We ran HSE06 on Pca21 Y:HfO2 (6.25% Y on the cation sublattice, 1.56% compensating V_O on the O sublattice, dopants filling adjacent (001) cation planes in sequence) (Hf30Y2O63 periodic cell, no epitaxial constraint, relaxed lattice) (remark: not checked against measurements) and found that its theoretical band gap (counting any defect levels) is 4.92 eV.

We ran HSE06 on t-phase Hf0.5Zr0.5O2 (space group P42/nmc) with 6.25 cation% In and 6.25 cation% Ta (zero pressure, one Hf14Zr14In2Ta2O64 SQS) (remark: not checked against measurements) and found that its theoretical band gap (counting any defect levels) is 5.51 eV.